Simulation summary

Calculations on Ti3Ta3C4N2 [P4mm] with LDA yield a density of states within about 0.4 eV of the Fermi energy of 0.358 states/eV per atom.
Calculations on ordered TaW1.5Mo0.5 [Cmm2] with r2SCAN yield a density of states within about 0.4 eV of the Fermi energy of 0.527 states/eV per atom.
With PBE, we obtain for a 2D sheet of PdTa2Se6 a density of states within about 0.4 eV of the Fermi energy of 0.183 states/eV per atom.
Calculations on V(Ti) (q = 0) in HfTiCN [P4/mmm] (32-atom cell) with PBEsol yield a density of states within about 0.4 eV of the Fermi energy of 0.231 states/eV per atom.
With PBE+D3, we obtain for Sb(Sn) in SnGe6C [P3m1] (1 in 4) a density of states within about 0.4 eV of the Fermi energy of 0.124 states/eV per atom.
With r2SCAN, we obtain for fluorite-type LuH2 [Fm-3m] a density of states within about 0.4 eV of the Fermi energy of 0.182 states/eV per atom.
With PBE, we obtain for Zn(Si) in A15 trimolybdenum silicide (1 in 8) a density of states within about 0.4 eV of the Fermi energy of 0.492 states/eV per atom.
Calculations on Sc(Hf) in rock-salt hafnium monocarbide (1 in 16) with PBEsol yield a density of states within about 0.4 eV of the Fermi energy of 0.153 states/eV per atom.
Calculations on Sn(Si) (site 1 of 3) in ordered W0.75Mo0.25Si2 [C2/m] (1 in 24) with PBE yield a density of states within about 0.4 eV of the Fermi energy of 0.146 states/eV per atom.
With PBE, we obtain for a neutral Si-on-Ru antisite in LaRu2Si2 [I4/mmm] (25-atom cell) a density of states within about 0.4 eV of the Fermi energy of 0.580 states/eV per atom.
With r2SCAN, we obtain for O(N) (site 4 of 5) in ordered Ta0.8Nb0.2N [Amm2] (20% O) a density of states within about 0.4 eV of the Fermi energy of 0.243 states/eV per atom.
With LDA, we obtain for VMoN2 [P3m1] a density of states within about 0.4 eV of the Fermi energy of 0.393 states/eV per atom.
With PBE+rVV10L, we obtain for Li(Rh) in Al4RhIr [I4/mmm] (1 in 4) a density of states within about 0.4 eV of the Fermi energy of 0.392 states/eV per atom.
With optB86b-vdW, we obtain for YSc5N6 [P-3m1] a density of states within about 0.4 eV of the Fermi energy of 0.035 states/eV per atom.
Calculations on ordered PtGe0.5Si0.5 [Pmma] with PBEsol yield a density of states within about 0.4 eV of the Fermi energy of 0.190 states/eV per atom.
Calculations on Ga(Fe) in CoPt2Fe [P4/mmm] (1 in 8) with PBEsol yield a density of states within about 0.4 eV of the Fermi energy of 0.879 states/eV per atom, a near-EF spin polarization of -39.44 %, a cell spin magnetic moment of 40.19 μB and a maximum site-projected spin moment of 2.998 μB.
Calculations on Ar(i) (q = 0) in Cu2Th [P6/mmm] (36-atom cell) with r2SCAN yield a density of states within about 0.4 eV of the Fermi energy of 0.660 states/eV per atom.
Calculations on Hg substituting for In in hcp In [P63/mmc] (1 in 36) with r2SCAN yield a density of states within about 0.4 eV of the Fermi energy of 0.464 states/eV per atom.
With r2SCAN+rVV10, we obtain for WNbSe3Te [P3m1] (remark: doubtful: the average over energy may be far from the value at the Fermi level itself, and can even change the other way) a density of states within about 0.4 eV of the Fermi energy of 0.453 states/eV per atom.
With rev-vdW-DF2, we obtain for Br(Se) (next to 2 Sn and 1 V) in SnVSe4 [P2/m] (6.25% Br) (remark: doubtful: the cells may differ in a second way, such as a distortion that only some of them made, so their differences needn't come from the stated change) a density of states within about 0.4 eV of the Fermi energy of 0.494 states/eV per atom, a near-EF spin polarization of 11.54 %, a cell spin magnetic moment of 0.793 μB and a maximum site-projected spin moment of 0.884 μB.
With LDA, we obtain for B(C) (site 2 of 2) in Si2CGe [P3m1] (25% B) a density of states within about 0.4 eV of the Fermi energy of 0.148 states/eV per atom.
Calculations on TiGa3O6 [R3] with optB88-vdW yield a density of states within about 0.4 eV of the Fermi energy of 0.317 states/eV per atom, a near-EF spin polarization of 89.94 % and a maximum site-projected spin moment of 0.777 μB.
With RPBE, we obtain for Cd4SO3 [Pm-3m] (remark: doubtful) a density of states within about 0.4 eV of the Fermi energy of 0.029 states/eV per atom.
Calculations on Zn substituting for Ni in Ni2B [I4/mcm] (1 in 16) with PBEsol yield a density of states within about 0.4 eV of the Fermi energy of 0.560 states/eV per atom.